Computed values

312 MAX phase Zr₃C₂Sn, Hf substituting for Zr (HfZr) (3-fold site), 1 in 18
functional: DFT-HSE06
energy of substitution: 0.10 eV

chalcopyrite CdSiAs₂ (space group I4̄2d), Ge substituting for As (GeAs), 1 in 16
functional: DFT-PBEsol
energy of substitution: 1.12 eV

LaV₆Sn₆ (space group P6/mmm)
functional: DFT-HSE06
density of states within about 0.4 eV of the Fermi energy: 0.384 states/eV per atom

SrRh₂SiAs (space group I4mm), (1 0 0)-oriented surface, 4.1 Å film
functional: DFT-PBEsol
workfunction: 3.91 eV

Ta₅Mo₄Co (space group P4/mmm), (1 1 0)-oriented surface, 9.0 Å film
functional: DFT-r2SCAN
density of states within about 0.2 eV of the Fermi energy: 0.800 states/eV per atom

In₂GaAlSb₄ (space group P4̄m2)
functional: HSEsol
computed max. energy gap near EF: 0.618 eV
computed energy of the lowest unoccupied state relative to the highest occupied state: 0.618 eV

Mo₂CoNi₂Si₄ (space group Imm2)
functional: DFT-HSE06
density of states within about 0.4 eV of the Fermi energy: 0.351 states/eV per atom

rhombohedral Ba₂BiTaO₆, Sr substituting for Ta (SrTa), 1 in 4
functional: DFT-r2SCAN
energy of substitution: 6.61 eV

Cu₃SbSe₄ (space group I4̄2m), Pd substituting for Sb (PdSb), 1 in 4
functional: optB86b-vdW
remark: doubtful: it includes the strain energy of another functional's geometry
energy of substitution: 0.38 eV

BaSr₂S₃ (space group P3̄m1), neutral missing Sr atom (VSr), 24-atom cell, from the pure elements
functional: DFT-r2SCAN
formation energy: 8.25 eV

GeS₂ (space group Fdd2)
functional: DFT-PBEsol
computed max. energy gap near EF: 2.358 eV
computed energy of the lowest unoccupied state relative to the highest occupied state: 2.358 eV
experiment: GeS2 (amorphous): optical gap = 3.15 eV

SrLa₅In₄ (space group P4/mmm), (1 1 0)-oriented surface, 11.0 Å film
functional: DFT-PBEsol
surface energy γ: 0.76 J m-2

TiNbCAs (space group P-3m1), (11-20) surface, 4.9 Å film
functional: r2SCAN+D3(BJ)-ATM
workfunction: 4.14 eV

HfZr₃Pd₂ (space group P4mm)
functional: DFT-PBEsol
bulk modulus K: 139 GPa

Ga₂AlPAs₂ (space group Cm)
functional: DFT-HSE06
computed max. energy gap near EF: 2.065 eV
computed energy of the lowest unoccupied state relative to the highest occupied state: 2.065 eV

BaVS3 (space group Cmc21), (110) surface, 5.7 Å film
functional: DFT-HSE06
remark: doubtful: it includes the strain energy of another functional's geometry
surface energy γ: 0.26 J m-2

FeCo₃Pd₂ (space group P3̄m1)
functional: MACE-MPA-0 (machine-learned potential)
frequency of the lowest Γ-point optical mode (negative values denote imaginary frequencies): 56.66 cm^-1

RhClI₂, atomically thin sheet
functional: DFT (LDA)
conduction band minimum below the vacuum level: 4.48 eV

HfZr₆N₇ (space group C2/m), neutral missing N atom (VN) (site 2 of 4), 28-atom cell
functional: r2SCAN+D3(BJ)-ATM+SOC
density of states within about 0.4 eV of the Fermi energy: 0.323 states/eV per atom

HfTi₂Al₄ (space group I4/mmm), (1 0 1)-oriented surface, 16.6 Å film
functional: HISS
workfunction: 4.50 eV

La₂PdAs (space group Cmcm), (0 0 1)-oriented surface, 8.7 Å film
functional: MACE-MPA-0 (machine-learned potential)
surface energy γ: 0.94 J m-2

W₂Mo₃S₆Se₄ (space group Cm), atomically thin sheet, 1 layer
functional: optB88-vdW
remark: doubtful
harmonic average of the effective mass of holes over crystal directions: 0.531 m_e

ZnAlNO (space group Pca21), (100) surface, 11.0 Å film
functional: HSEsol
valence band maximum below the vacuum level: 6.26 eV

CuNb₂Se₆, S substituting for Se (SSe) (site 2 of 3) in a sheet, 1 in 18
functional: DFT-HSE06
remark: doubtful
workfunction: 5.24 eV